Within harmonic transition-state theory on r2SCAN+rVV10//rev-vdW-DF2, N(CH3)3 transfer from adsorbed Al(N(CH3)3) to the Al-terminated Al3Ta(110) surface leaving an adsorbed Al atom (remark: the same calculation in rev-vdW-DF2 missed its lab check on barriers) is found to have a log10(k_1/s⁻¹), forward step, T = 200 °C of 9.9, a log10(k_1/s⁻¹), forward step, T = 300 °C of 10.5, a log10(k_1/s⁻¹), forward step, T = 400 °C of 10.8 and a log10 of the backward rate constant in site⁻¹ s⁻¹ at 300 °C and unit coverages of 7.0.

the gas-phase ion-pair formation e⁻ + In(CH2tBu)Cl2 → In(CH2tBu)Cl⁺ + Cl⁻ + e⁻ was studied in PBE0-D3(BJ)//ωB97X-D3(BJ) (remark: not checked against measurements), where its 0 K thermochemical threshold energy equals 6.89 eV.

D011 Al3Ni ((011) single crystal, transport along [100], fully diffuse surface scattering (p = 0)) was studied in r2SCAN + a Boltzmann size-effect model (remark: not checked against measurements; its bulk resistivity comes from a calculation that missed its lab check), where its resistivity of a 5 nm wide square wire at 295 K equals 52.3 micro-ohm cm, its resistivity of a 10 nm wide square wire at 295 K equals 32.8 micro-ohm cm and its resistivity of a 20 nm wide square wire at 295 K equals 23.0 micro-ohm cm.

Within r2SCAN, a Ga atom (bonded to 5 O; 3.01 Å from the defect) at interstitial H (charge -1; as H on metal; nearest metals Ga at 1.8 Å, In at 2.1 Å, Zn at 2.6 Å, Zn at 2.7 Å and In at 3.0 Å) in amorphous In-Ga-Zn oxide (In:Ga:Zn = 2:1:1) (remark: not checked against measurements; a learned potential made the glass; usually not the lowest form at this charge; without the cell's charged background, about 0.2 eV higher per unit of positive charge; with the core hole its sign may differ) is found to have an initial-state gallium 1s core-electron binding energy minus its mean value in the film without defects of 0.03 eV and an initial-state Ga 1s core-level shift (CLS) from the same atom's binding energy in the pristine structure of -0.06 eV.

an isolated pair of neutral Rb and Os atoms (lowest electronic state found, the interaction energy over the bare nuclei's repulsion) was studied in scalar-relativistic r2SCAN (remark: not checked against measurements), where its screening function at an interatomic distance of 0.35 Å equals 0.0825, its screening function at an interatomic distance of 0.4 Å equals 0.0648, its screening function at an interatomic distance of 0.45 Å equals 0.0514, its screening function at an interatomic distance of 0.5 Å equals 0.0406, its screening function at an interatomic distance of 0.6 Å equals 0.0256 and its screening function at an interatomic distance of 0.7 Å equals 0.0171.

Within RPBE//r2SCAN+rVV10, the reaction AlH2* + F* + SiH4(g) → AlH3* + SiH3F(g) at a top Al atom (originally bonded to 5 F) on α-AlF3, (11-20) surface (periodic surface cell, 1.39 nm² in area) (remark: not checked against measurements; a state may be metastable) is found to have a ΔE_uptake of the ligand of 0.88 eV.

Within r2SCAN+rVV10, ZnO (wurtzite) ((0001) film, biaxial in-plane strain of 0%) is found to have an average effective coordination number of Zn of 4.0, an average bond length l_av of Zn of 1.967 Å, an average effective coordination number of O of 4.0 and an average bond length l_av of O of 1.967 Å.

Within r2SCAN + Landauer transport, the Σ83 (992)[1-10] symmetric tilt grain boundary in bcc Ta (remark: this method missed its lab check; may depend on the cell's size) is found to have an area-normalized resistance of 0.627 fΩ m², an average reflection probability R of 51.7 % and a Landauer conductance per unit area of 0.8257 ×10¹⁵ S/m².

The Sb_Si-B_Si complex in Si-I (charge 0, C3v symmetry, local vibrational mode: the 2nd highest of 2) was studied in r2SCAN (remark: less sure, as it changed much in a smaller cell), where its isotopic shift Δν in the harmonic approximation (¹⁰B relative to ¹¹B at the B atom of the defect) equals 19.8 cm-1.

Within r2SCAN, diffusion of interstitial H in monoclinic HfZrO4 in Pc (an ordered alloy, path: the lowest for long-range travel along one line, charge -1) (remark: not checked against measurements) is found to have a migration energy ΔE_m of 0.77 eV.

Within PBEsol ΔSCF on r2SCAN+rVV10 geometries, a surface O atom (bonded to Si, and to Al of the adsorbate; 0.2 Å below the adsorbate-free surface's top heavy atom) beside reacted AlMe2(OiPr) (split into C4H10AlO (on O) and CH3 (on Si)) on amorphous SiO2 with 4.1 OH per nm² (coverage 0.69 per nm²) (remark: its lab check passed, but had no case like this; one small patch, and a learned potential made the glass; the surface is metastable, as it has a lower form; other products may be lower) is found to have an O 1s core-electron binding energy (CEBE) from the adsorbate-free substrate's vacuum level on a scale anchored to one measured line of 537.56 eV and an O 1s CLS relative to the substrate component of -0.60 eV.

Within ωB97M-V//ωB97X-D3(BJ), gaseous PdCp (name: (cyclopentadienyl)palladium) (remark: a structure keeps a stray imaginary mode) is found to have a C 2p character of the orbital vacated on vertical ionization of 57 %, a Pd 4d character of the orbital vacated on vertical ionization of 42 % and an RMS radius of the orbital vacated by vertical ionization of 1.8 Å.

H interstitial at the (112)[1-10] symmetric tilt GB in θ-CuAl2 (solute coverage of one atom per 0.83 nm²) was studied in PBEsol (remark: not checked against measurements), where its E_seg at the most stable site, relative to a bulk CuAl2 interstitial site (negative = bound) equals -0.10 eV.

Within LAK ΔSCF on r2SCAN geometries, an O atom (of a hydroxyl; neighbours In at 2.13 Å (which has 5 O), In at 2.19 Å (6 O); H at 0.979 Å; 0.98 Å from the defect) at interstitial H (charge +1; as a hydroxyl; nearest metals Zn at 2.3 Å, In at 2.5 Å, In at 2.6 Å, Ga at 2.8 Å and Zn at 3.0 Å) in amorphous form of InGaZnO4 (remark: a learned potential made the glass; without the cell's charged background, about 0.2 eV higher per unit of positive charge) is found to have a core-electron binding energy shift ΔCEBE of O 1s from the O mean in the defect-free film of 1.12 eV.

Within harmonic transition-state theory on RPBE//rev-vdW-DF2, the reaction TaCpN* → TaN* + (Cp)* on N-terminated ε-TaN(10-11) is found to have a log10(k_1/s⁻¹), forward step, T = 200 °C of -18.6, a log10(k_1/s⁻¹), forward step, T = 300 °C of -13.3, a log10(k_1/s⁻¹), forward step, T = 400 °C of -9.6 and a log10 of the backward rate constant in site⁻¹ s⁻¹ at 300 °C and unit coverages of -2.6.

The reaction [C5HF6O2]* + HfCp(NMe2)3 → NMe2* + [C5HF6O2]Hf(C5H5)(NMe2)2* (HfCp(NMe2)3 = (cyclopentadienyl)tris(dimethylamido)hafnium) at a full inhibitor layer of hexafluoroacetylacetone (enol) (bound by Hhfac → C5HO2F6* + ½ H2; 2.7 per nm²) on clean (111) facet of Cu (cell footprint 1.48 nm², gas pressure set to 10 Pa) was studied in transition-state theory on optB88-vdW//r2SCAN+rVV10 (remark: not checked against measurements; from a constrained structure, not a true saddle; with estimated vibrations), where its log10 of the rate constant from the adsorbed state in s⁻¹ at 250 °C equals -5.9.